Simulation summary

At the HSE06-D3(BJ)//r2SCAN+rVV10 level, the reaction C5H13O2Si* + H2O → C5H14O3Si + H* at a full inhibitor layer of trimethoxy(propyl)silane (bound by Si(nPr)(OMe)3 + H* → SiC5H13O2* + CH4O; 2.5 per nm²) on a-HfO₂ with an OH site density of 6.7 sites/nm² (lateral cell area: 1.19 nm²) (remark: r2SCAN+rVV10 missed its lab check on layers' densities and losses; one patch of a glass that a learned potential made) shows a reaction energy (from the separated reactants to the adsorbed products) of -0.11 eV, a reaction energy (from the separated reactants to the separated products) of 1.20 eV and a desorption energy of the gaseous product of 1.30 eV.

According to HSE06-D3(BJ)//r2SCAN+rVV10, the reaction MoCl4* + H2 → MoHCl3* + HCl on β-Si3N4(0001) with 6.0 OH and 6.0 NH per nm², carrying the product of O-H* + MoCl5 → O-MoCl4* + HCl (lateral cell area: 1.50 nm²) (remark: not checked against measurements; the precursor's own reaction is doubtful; the slab has a lower form) has an activation barrier (from the adsorbed state) of 0.96 eV, a transition-state energy (relative to the separated reactants) of 0.91 eV, a reaction energy (from the separated reactants to the adsorbed products) of 0.42 eV, a reaction energy (from the separated reactants to the separated products) of 0.79 eV and a desorption energy of the gaseous product of 0.37 eV.

According to rev-vdW-DF2, C absorbed interstitially just under the (110) surface of Nb (C in its lowest-energy position at 2.15–4.3 Å depth, 1.6 atoms nm⁻²) has a largest displacement of a host atom of 0.51 Å and a strain energy of the host lattice of 1.05 eV.

At the ωB97M-V without VV10//ωB97X-D3(BJ) level, gaseous Se(OH) (name: hydroxoselenium) shows a dipole moment of 1.38 D.

According to RPBE//r2SCAN+rVV10, the etch step NF3(g) → F (on 2 Cu) + NF2 (on 3 Cu) (NF3 breaking its N-F bond) on bare Cu(100) surface (lateral cell area of 1.01 nm²) (remark: not checked against measurements) has an adsorption energy before reaction (negative if bound) of 0.36 eV and a reaction energy (from the separated reactants to the product) of -1.26 eV.

At the PBE0-D3(BJ) on r2SCAN+rVV10 geometries level, the reaction Ge-O + HF → Ge-F + H-O of one molecule with one Ge-O bond in amorphous GeO2 (at one 1.76 Å bond picked as typical, with the attacked Ge bonded to O at 1.75, O at 1.76, O at 1.77 and O at 1.77 Å, and the leaving O to 2 Ge at an angle of 126° to the bond) (remark: the same calculation in r2SCAN+rVV10 missed its lab check on reaction energies; a learned potential made the glass; the attacked bond doesn't fully break) shows a reaction energy (from the free gas and the empty glass, negative if favourable) of -0.01 eV.

According to r2SCAN+rVV10, the reaction B(CH3)3(g) → B(CH3)2* + CH3* (dissociative adsorption) at two neighbouring rebonded atoms at a step's foot (bare Si and bare Si) on otherwise hydrogen-terminated Si(001) 2x1 surface with rebonded SB-type steps (4.73 nm² slab cell) (remark: this method missed its lab check on barriers) has an activation barrier (from the adsorbed state) of 0.19 eV, a transition-state energy (relative to the separated reactants) of -0.42 eV and a reverse barrier of 1.90 eV.

According to ωB97M-V//ωB97X-D3(BJ), gas-phase fragmentation of the S₂Cl₂⁻ anion to Cl⁻ and neutral SSCl (parent molecule: disulfur dichloride) (remark: not checked against measurements) has a dissociation energy at 0 K of 0.61 eV.

According to HSE06 on r2SCAN geometries, a Zn atom (bonded to 4 O at 2.00 to 2.06 Å) in a-InGaZnO₄ (cooling rate 3 K/ps) (defect-free, melt-quenched sample 4) (remark: such values missed their lab check; a learned potential made the glass) has a quadrupole coupling C_Q of ⁶⁷Zn of 9.5 MHz.

At the ωB97M-V//ωB97X-D3(BJ) level, gaseous Si2F6 (name: hexafluorodisilane) shows a F 2p share of the orbital emptied by vertical ionization of 51 %, a Si 3p share of the orbital emptied by vertical ionization of 21 %, a Si 3s share of the orbital emptied by vertical ionization of 20 %, a share of the orbital emptied by vertical ionization that lies outside the free atoms' occupied shells of 8 % and a root-mean-square radius of the orbital emptied by vertical ionization of 1.8 Å.

At the scalar-relativistic r2SCAN level, an isolated pair of neutral Sc and Zr atoms (lowest electronic state found, classical scattering by the repulsive part of the potential, Zr striking Sc at rest, by laboratory energy) (remark: not checked against measurements) shows a nuclear stopping cross section (at 303 eV) of 537 eV Å², a nuclear stopping cross section (at 909 eV) of 994 eV Å², a nuclear stopping cross section (at 3029 eV) of 1740 eV Å² and a nuclear stopping cross section (at 9088 eV) of 2550 eV Å².

According to ωB97M-V/C-PCM//B3LYP-D4, the aqueous cleavage of the Si-O bond of Si(OH)-O at a corner of the cage Si4O6, whose other corners bear H (a cluster model of SiO2) by HF (3 further explicit waters, etchant at 1 mol/L, associative path) (remark: this method missed its lab check; the change with temperature is unreliable) has a log10 of the Eyring rate per bond in s⁻¹ (80 °C, 1 mol/L of etchant) of 4.0.

At the HSE06 level, Cl in place of O in the a-SiO₂ stack between Mo(110) electrodes, with an added 1.8 O/nm² (interface #1, 2.0 Å from the electrode's outermost atomic layer, first shell of 2 Mo and 1 Si, 8.9×10¹³/cm²) (remark: one site in one model; the defect moves or rebonds away from this site; includes another atom's leaving its site; includes a wider rearrangement of the stack; only its sign was checked against measurements) shows a shift of the electron barrier (positive if the effective work function rises) of 0.15 eV.

According to optB88-vdW//rev-vdW-DF2, CHCHCC adsorbed on Al/Co-terminated CoAl(110) (remark: the same calculation in rev-vdW-DF2 missed its lab check) has a formation energy (against CH4(g) and H2(g)) of 4.89 eV.

According to ωB97M-V//PBE0-D3(BJ), the gas-phase reaction BiF3 + NH3 → BiF2(NH2) + HF (remark: not checked against measurements; the saddle lies below the separated products; the barrier from the reactants' complex may be much higher) has an activation enthalpy at 298 K (one step, from separated reactants) of 10.3 kJ/mol, a Gibbs energy of activation at 298 K and 1 bar (one step, from separated reactants) of 51 kJ/mol, a Gibbs energy of activation at 500 K and 1 bar (one step, from separated reactants) of 79 kJ/mol and a Gibbs energy of activation at 700 K and 1 bar (one step, from separated reactants) of 108 kJ/mol.

According to r²SCAN, asymmetric Σ17 GB (1 5̄ 5)∥(7̄ 1̄ 1) in bcc Mo, θ = 61.9°, with O on an interstitial site (MLIP stability rank 2/60 (rank 1 most stable), solute coverage 0.71 atoms/nm²) has a shortest O-Mo distance of 2.08 Å, a Bader charge of the O solute of -1.27 e and a Voronoi volume of the O solute of 11.6 Å³.

At the a collision-limit estimate on ωB97M(2)//PBE0-D3(BJ) level, the gas-phase reaction V(CF3)Cl3 → VCl3 + CF3 (remark: not checked against measurements) shows a log10 of an upper bound on the high-pressure rate constant in s⁻¹ (200 °C) of -0.1, a log10 of an upper bound on the high-pressure rate constant in s⁻¹ (300 °C) of 3.3 and a log10 of an upper bound on the high-pressure rate constant in s⁻¹ (400 °C) of 5.6.

According to HSE06 (partly with r2SCAN force constants) + T-matrix and Boltzmann transport, Au on C's site in C (space group Fd-3m) (charge -1, 2 unpaired electrons, no free-carrier scattering, 1e20 defects/cm³) (remark: the same calculation in r2SCAN missed its lab check on dopants that give free carriers; leaves out scattering by the defect's spin or reorientation; rough, as its spin state depends on the k-points) has a lattice thermal conductivity at 300 K (free paths limited by boundaries to 20 nm) of 59.8 W/(m K), a lattice thermal conductivity at 300 K (free paths limited by boundaries to 100 nm) of 146 W/(m K) and a lattice thermal conductivity at 300 K (free paths limited by boundaries to 1000 nm) of 233 W/(m K).

According to PBE0-D3(BJ), gaseous Sn(dmap)2 (dmap: 1-dimethylamino-2-propoxo) has a dipole moment of 0.10 D, a HOMO energy of -5.57 eV, a calculated HOMO-LUMO gap of 5.37 eV, a zero-point energy of 905.4 kJ/mol, a standard entropy at 298 K of 575 J/(mol K) and a harmonic wavenumber of the strongest infrared band of 3001 cm-1.

According to rev-vdW-DF2//r2SCAN+rVV10, the reaction Ge2H6(g) → GeH3* + GeH3* (dissociative adsorption) at two bonded surface atoms (bare Ge and bare Ge) on otherwise H-terminated Si(110) (1.25 nm² slab cell) (remark: not checked against measurements) has an adsorption energy before reaction (negative if bound) of -0.42 eV and a reaction energy (from the separated reactants to the product, at the best site found) of -1.77 eV.

According to harmonic transition-state theory on r2SCAN+rVV10//rev-vdW-DF2, Ru(C₂H₅)(CO)₂* → Ru(C₂H₅)(CO)* + CO* on Ru(101̄5) (remark: the same calculation in rev-vdW-DF2 missed its lab check on barriers) has a log10 of the forward rate constant in s⁻¹ (200 °C) of 12.0, a log10 of the forward rate constant in s⁻¹ (300 °C) of 12.2, a log10 of the forward rate constant in s⁻¹ (400 °C) of 12.3 and a log10 of the backward rate constant in s⁻¹ (300 °C, per site at unit coverages) of 10.2.

At the rev-vdW-DF2//r2SCAN+rVV10 level, tricarbonyl(trimethylenemethane)ruthenium adsorbed on OH-terminated 4H-SiC(0001) (one OH per surface Si atom) (lateral cell area: 0.98 nm²) (remark: not checked against measurements; on the hexagonally stacked one of this polytype's two terraces) shows a molecular adsorption energy (negative if bound) of -0.39 eV.

According to r²SCAN, an O atom (neighbours Zn at 1.97 Å (which has 3 O), Zn at 1.97 Å (4 O), Zn at 2.11 Å (4 O), In at 2.15 Å (5 O); 3.37 Å from the defect) at an O vacancy (charge +1; the missing O was bonded to 1 In and 3 Zn; nearest metals Zn at 1.7 Å, Zn at 2.3 Å, Zn at 2.4 Å, In at 2.6 Å and Zn at 3.3 Å) in non-crystalline In-Zn oxide of metal composition In:Zn = 1:5 (remark: a learned potential made the glass; this form is never the stable one in HSE06) has a net s spin on the atom (in its PAW sphere) of 0.006 electrons and a net p spin on the atom (in its PAW sphere) of 0.069 electrons.

According to scalar-relativistic CCSD(T), a neutral Ga atom interacting with a neutral Nb atom in vacuum (lowest-lying state found, measured from the free-atom dissociation limit) (remark: not checked against measurements) has an interaction energy (1 Å apart) of 140.7 eV, an interaction energy (1.1 Å apart) of 91.22 eV, an interaction energy (1.2 Å apart) of 59.35 eV, an interaction energy (1.3 Å apart) of 38.72 eV, an interaction energy (1.4 Å apart) of 25.33 eV and an interaction energy (2 Å apart) of 0.449 eV.